First-principles data

Q: What does DFT (PBE) give for trigonal Sn3S2Se in P-3m1, no. 164?
A: The lattice constant a is 4.186 Å, the c-axis length is 10.25 Å, the mass per unit volume is 5.330 g/cm³, the mean NN distance is 2.947 Å and the mean Sn–neighbor distance (6 nearest neighbors) is 2.960 Å.

Task: estimate the revPBE result for gamma-Ni.
Answer: magnetization M 0.63 μB per atom
Experimentally, it has a saturation moment per atom of 0.606 μB (extrapolated to 0 K).

Q: What does DFT (PBEsol) give for hexagonal Ta2SnPbS4 (tantalum tin lead sulfide) in P-6m2, no. 187 ((2+2) SL)?
A: The volume per atom is 20.8 A^3/atom.

Q: What does DFT (PBE) give for a 2D sheet of ZrS2 (zirconium sulfide) (180°-twisted bilayer with S directly above non-interfacial S) (remark: doubtful)?
A: The ionization potential (IP) is 6.32 eV.

Q: What does PET-OMat-S+D3(BJ) (machine-learned potential) give for HgZnSeTe in Pmm2?
A: The formation energy from the elements is -0.29 eV/atom.

Q: What does DFT (PBEsol) give for PbBrCl in Cmmm (1 + 1 superlattice)?
A: The volume per atom is 34.7 A^3/atom.

Task: estimate the MACE-MPA-0+D3(BJ) (machine-learned potential) result for a 2D sheet of CdI2 (cadmium iodide) (untwisted bilayer, I over a subsurface I site of the other layer).
Answer: binding energy per unit area between the two layers 0.207 J m⁻²

Task: estimate the PBE+D3(BJ) result for a 2D sheet of VAsBr (two monolayers stacked with a 180° twist, arsenic over hollow sites) (remark: doubtful).
Answer: work function Φ 4.08 eV

Task: estimate the DFT (PBEsol) result for hexagonal intermetallic Mg2AuAgCd2 in P-6m2, no. 187.
Answer: DOS within ~0.4 eV of EF 0.277 states/eV per atom

Q: What does DFT (PBEsol) give for AgMnO2 in P63/mmc?
A: The formation energy from the elements is -1.16 eV/atom.

Task: estimate the DFT (PBEsol) result for orthorhombic Ni2Pd2Co2FeMn in Pmmm, no. 47 ((1+1) SL).
Answer: formation energy from the elements 0.00 eV/atom

Task: estimate the DFT (PBE) result for tetragonal AgCuIn2Se4 (silver copper indium selenide) in I-4, no. 82.
Answer: volume per atom 27.1 A^3/atom

Q: What does revPBE+D3(BJ) give for monoclinic Zn2Cd4Se3S3 in Pc, no. 7 ((2+2) SL)?
A: The average electron effective mass is 0.11 mₑ.

Q: What does SevenNet-0 (machine-learned potential) give for Y2Ir2MgAl in Pmma (1 + 1 superlattice)?
A: The Voigt–Reuss–Hill shear modulus is 24.28 GPa and the E_Hill is 67.85 GPa.

Task: estimate the DFT (PBEsol) result for orthorhombic intermetallic PtAu in Cmme, no. 67 ((2+2) SL).
Answer: volume per atom 16.1 A^3/atom

Task: estimate the rev-vdW-DF2 result for a 2D sheet of Cr2Se2Te (2L, twist angle 0°, Te aligned over a subsurface Se atom).
Answer: magnetization M 1.21 μB per atom